Simulation summary

formula, symmetry, case, functional, remark, result
TiBiFe2O6 (titanium bismuth iron oxide), C2/m, -, r2SCAN, not the ground state, mean density of states in a window of roughly ±0.2 eV centred on EF 0.185 states/eV per atom; spin polarization ratio near the Fermi energy -53.36 %; maximum site-projected spin moment 2.417 μB
Ni2GeNb, Pmmn, -, r2SCAN, -, mean density of states in a window of roughly ±0.2 eV centred on EF 0.879 states/eV per atom
Fe-Ag-Co-Ga compound Fe3Ag2Co3Ga2, P4mm, fixed Fe3Rh2Co3Ga2 cell, PBE, -, mean density of states in a window of roughly ±0.2 eV centred on EF 0.680 states/eV per atom; spin polarization ratio near the Fermi energy -49.34 %; maximum site-projected spin moment 2.710 μB
Mo-Ni-Sn compound MoNi2Sn, Fm-3m, (001) in-plane biaxial strain of +1.5%, LDA (VWN), -, mean density of states in a window of roughly ±0.2 eV centred on EF 1.292 states/eV per atom; ⟨vF⟩ 2.256 10⁵ m/s; spin polarization ratio near the Fermi energy 18.10 %; maximum site-projected spin moment 0.380 μB
Ba-Eu-Al compound BaEuAl8, Cmmm, -, PBE, doubtful, mean density of states in a window of roughly ±0.2 eV centred on EF 0.363 states/eV per atom; spin polarization ratio near the Fermi energy 26.13 %
Fe-Pd-Ni compound FePdNi6, P4/mmm, "under biaxial strain of +4.5% in the (001) plane, other dimensions fixed", PBEsol, -, mean density of states in a window of roughly ±0.2 eV centred on EF 1.250 states/eV per atom; spin polarization ratio near the Fermi energy -71.46 %; maximum site-projected spin moment 2.888 μB; strain-induced change in total energy 57.15 meV atom⁻¹; average in-plane stress (σxx + σyy)/2 (tensile > 0) 16.70 GPa
AlNbN2 (aluminum niobium nitride), R-3m, -, LDA, -, mean density of states in a window of roughly ±0.2 eV centred on EF 0.226 states/eV per atom; ⟨vF⟩ 4.596 10⁵ m/s
Ti4CN3, C2/m, uniaxial strain ε = +1.6% along [100], PBEsol, -, mean density of states in a window of roughly ±0.2 eV centred on EF 0.356 states/eV per atom; strain-induced change in total energy 3.408 meV atom⁻¹; stress along the uniaxial loading direction (positive for tension) 7.392 GPa
MoReS6, P4/m, at 6 GPa, PBE, -, mean density of states in a window of roughly ±0.2 eV centred on EF 0.340 states/eV per atom
Nb-Ni-Al compound NbNiAl2, I-4m2, uniaxial strain ε = +1% along [100], PBE, -, mean density of states in a window of roughly ±0.2 eV centred on EF 0.865 states/eV per atom; ⟨vF⟩ 2.880 10⁵ m/s; strain-induced change in total energy 0.214 meV atom⁻¹; stress along the uniaxial loading direction (positive for tension) 0.543 GPa
WReSe4 (tungsten rhenium selenide), P-6m2, -, PBE+D3(BJ), -, mean density of states in a window of roughly ±0.2 eV centred on EF 0.548 states/eV per atom; spin polarization ratio near the Fermi energy 11.22 %; maximum site-projected spin moment 0.327 μB
Ru-Cu-Ag compound RuCuAg, I4mm, -, r2SCAN, -, mean density of states in a window of roughly ±0.2 eV centred on EF 0.848 states/eV per atom; ⟨vF⟩ 4.095 10⁵ m/s